At the MACE-MPA-0 (machine-learned potential) level, Ag<sub>2</sub>Au<sub>6</sub>Ga<sub>2</sub>Sb (space group No. 8) shows a polycrystalline transverse sound velocity of 0.868 km s⁻¹ and a θ<sub>D</sub> from the mean sound velocity of 110.8 K.